DFT results

r²SCAN on HSE06 geometries predicts that C on Al's site in α-Al2O3 [R-3c] (charge 0, spin 1/2, about C3 symmetry, nucleus: Al with 6 O at 1.83 to 2.12 Å, 3.17 Å from the atom with the most spin, mean of 3 alike) has a ²⁷Al quadrupolar coupling constant of 4.74 MHz and a Voronoi spin population of the atom of 0.007 electrons.
r²SCAN on HSE06 geometries gives As_Al in aluminum nitride (charge -1, spin 1/2, about Cs symmetry, nucleus: Al with 4 N at 1.89 to 1.90 Å, 2.81 Å from the atom with the most spin, mean of 2 alike) (remark: this charge is never the stable one) a ²⁷Al quadrupolar coupling constant of -1.65 MHz and a Voronoi spin population of the atom of 0.038 electrons.